Computed values

r2SCAN gives C substituting for N (C_N) (site 1 of 5) in Ga₃Al₃N₅P (space group Cm, no. 8) (substitution level 1/15) a substitution energy of 1.9 eV.
BEEF-vdW gives Hf substituting for Ta (Hf_Ta) in TaW₅Mo₃ (space group P-1, no. 2) (substitution level 1/4) (remark: doubtful: it includes the strain energy of another functional's geometry) a substitution energy of 0.3 eV.
HSE06 gives Mg substituting for Zn (Mg_Zn) in Sc₄AgZn₂In (space group R-3m, no. 166) (substitution level 1/8) (remark: doubtful: it includes the strain energy of another functional's geometry) a substitution energy of 0.5 eV.
PBEsol+D3(BJ) predicts that In substituting for Sn in SrSnTeO6 (space group P312) (1 in 6) (remark: doubtful: it includes the strain energy of another functional's geometry) has a substitution energy of 2.6 eV.
HSE06 gives Si substituting for In (Si_In) in InPS₂Se₂ (space group P1, no. 1) (substitution level 1/6) (remark: doubtful: it includes the strain energy of another functional's geometry) a substitution energy of 1.9 eV.
MACE-MPA-0 (machine-learned potential) gives O substituting for N (site 2 of 2) in MgSc3N (space group P1) (1 in 6) a substitution energy of -2.3 eV.
r2SCAN predicts that Cd substituting for Ga (Cd_Ga) (next to 6 Co and 2 Fe) in FeCo₅Ga₆ (space group C2/m, no. 12) (substitution level 1/12) has a substitution energy of 1.7 eV.
SCAN+rVV10 predicts that Zr substituting for vanadium (Zr_V) in TaV₂C₂ (space group R-3m, no. 166) (substitution level 1/14) (remark: doubtful: it includes the strain energy of another functional's geometry) has a substitution energy of -0.1 eV.
r2SCAN predicts that Cl substituting for F (Cl_F) (site 1 of 2) in silver hexafluorotantalate (space group P4₂/mcm, no. 132) (substitution level 1/24) has a substitution energy of 2.2 eV.
HSE06 predicts that Co substituting for vanadium (Co_V) in Nb₄VC₂N₃ (space group P3m1, no. 156) (substitution level 1/4) (remark: doubtful) has a substitution energy of 2.1 eV.
r2SCAN predicts that P substituting for N (P_N) (next to 4 Al) in WMoAl₂N₄ (space group P3m1, no. 156) (substitution level 1/16) has a substitution energy of 5.2 eV.
HSE06 predicts that Zn substituting for In (Zn_In) (site 4 of 4) in Ca₂LaIn₉ (space group P4/mmm, no. 123) (substitution level 1/18) (remark: doubtful: it includes the strain energy of another functional's geometry) has a substitution energy of 0.4 eV.
PBEsol gives Cu substituting for Pd (next to 4 In, 6 Pd and 4 Zn) in Pd3ZnIn2 (space group P4/mmm) (1 in 12) (remark: doubtful) a substitution energy of 1.0 eV.
r2SCAN predicts that As substituting for Se (As_Se) in a sheet of ZrSeTe (substitution level 1/12) (remark: doubtful) has a substitution energy of 1.4 eV.
PBEsol predicts that In substituting for Au (In_Au) (site 1 of 2) in La₂Au₃Ag (space group Fmmm, no. 69) (substitution level 1/18) (remark: doubtful) has a substitution energy of -0.1 eV.
MACE-MPA-0 (machine-learned potential) predicts that Pt substituting for Ni (14-fold site) in Ni2Ge (space group P63/mmc) (1 in 24) has a substitution energy of 0.0 eV.